Ta3YN6 (P2_1/m, monoclinic), (001) slab
functional: r2SCAN
remark: may be polar
surface energy per unit area: 1.4 J/m^2

Mo3Li2S4 (P1, triclinic), (001) slab
functional: r2SCAN
surface energy per unit area: 0.5 J/m^2

Au32TeS15 (P-43m), (221) surface
functional: r2SCAN
surface energy per unit area: 0.5 J/m^2

HfRh3Ge2 (P63/mmc), (10-14) surface
functional: r2SCAN
surface energy per unit area: 1.7 J/m^2

Mg2AgGa3 (Cmcm), (101) surface
functional: r2SCAN
surface energy per unit area: 0.6 J/m^2

PuFeAl4 (Pmma), (211) surface
functional: r2SCAN
surface energy per unit area: 1.5 J/m^2

Y2IrO6 (P21/c), (10-2) surface
functional: r2SCAN
surface energy per unit area: 0.8 J/m^2

WSi15F64 (P-43m, cubic), (111) slab
functional: r²SCAN+rVV10
surface energy per unit area: 0.1 J/m^2